crystal  symmetry  functional  result
monoclinic Mg16Al12F  Cm, monoclinic  r2SCAN meta-GGA  F-site V_zz 4.89 ×10²¹ V/m²; asymmetry parameter of the electric field gradient at F 0.53
monoclinic Zn3V2O8  C2/c, monoclinic  r2SCAN meta-GGA  V-site V_zz -1.86 ×10²¹ V/m²; asymmetry parameter of the electric field gradient at V 0.32; magnitude of e²qQ/h at the V site 2.34 MHz; highest NQR transition frequency for V 0.496 MHz
orthorhombic ZrAuInGa  Pmmm, orthorhombic  r2SCAN meta-GGA  L* 79; redness (a*) -2; colour coordinate b* 0.00; CIELAB chroma 2
monoclinic Cs2RaI4  C2/m, monoclinic  r²SCAN+rVV10  splitting of the top two valence bands 0.28 eV
monoclinic ZnScInSe3  P21/m, monoclinic  r²SCAN+rVV10  magnitude of e²qQ/h at the Sc site 4.64 MHz; highest NQR transition frequency for Sc 0.993 MHz; In-site V_zz 3.78 ×10²¹ V/m²; asymmetry parameter of the electric field gradient at In 0.52; magnitude of e²qQ/h at the In site 70.6 MHz; highest NQR transition frequency for In 11.5 MHz
monoclinic Sc3In2Te6  C2/m, monoclinic  r²SCAN+rVV10  shortest Sc–Te bond length 2.91 Å; shortest In–Te bond length 3.17 Å
hexagonal Mg2RhGa3  P63/mmc, hexagonal  r2SCAN meta-GGA  stiffness matrix element C11 147 GPa; stiffness matrix element C12 72.0 GPa; stiffness matrix element C13 66.5 GPa; stiffness matrix element C33 195 GPa; stiffness matrix element C44 44.4 GPa
tetragonal Ra3Nb2S7  I4/mmm, tetragonal  r²SCAN+rVV10  ΔH_f -1.83 eV/atom